Computed values

HSE06 with spin-orbit coupling predicts that zinc blende ZnS (No. 216) has an energy gap E_g from the HSE06 hybrid functional with spin–orbit interaction of 3.35 eV, a HSE06 valence-band split-off energy of 0.077 eV, a valence-band-edge spin splitting calculated with HSE06 of 0.000 meV, a conduction-band-edge spin splitting calculated with HSE06 of 0.000 meV, a Rashba parameter at the conduction band minimum (HSE06) of 0.00 eV Å and a valley splitting at the valence band maximum (HSE06) of 0.000 meV. In the lab, ZnS (F-43m) shows a band gap of 3.54 eV (β, 300 K).